Calculated properties

According to r²SCAN, Hf2Sc in C2/c has an atomic volume of 22.8 Å³ per atom.
At the r²SCAN level, Zr4Hf2C3S3 in C2/c shows a free-carrier plasma frequency of 3.15 eV, a √⟨v_F²⟩ of 5.97 ×10⁵ m/s, a figure of merit ρ_0λ of 30.9 ×10⁻¹⁶ Ω m², a minimum unscreened plasma frequency of 2.18 eV, a maximum plasma energy ħω_p of 3.54 eV and a best-axis ρλ of 24.7 ×10⁻¹⁶ Ω m².
According to r²SCAN, ScHg2RbF8 in P-1 has an electron mass 10° off the [11−1] direction of 0.61 m_0, an electron mass 13° off the [1−10] direction of 0.80 m_0 and an electron mass 23° off the [111] direction of 0.85 m_0.
According to r²SCAN, AlZnHf4C2 in P-6m2 has an Im ε_inter at ħω = 3 eV of 11 and an Im ε_inter at ħω = 5 eV of 7.7.
According to r²SCAN+rVV10, MoCs3S3 in C2/m has a heat of formation of -1.20 eV per atom.
At the r²SCAN level, Mn3Sr2Sb2O2 in I4/mmm shows a magnetic moment per atom of 0.00 Bohr magnetons per atom.
At the HSE06 level, C17H15BrO2S in P-1 shows a computed minimum vertical gap between the valence and conduction bands of 3.58 eV and a computed band gap including spin-orbit coupling of 3.55 eV.
At the r²SCAN level, SnV2Ti in P42/mmc shows a L* value of 78, an a* coordinate in CIELAB color space of -1, a b* of 3 and a chroma C* of 4.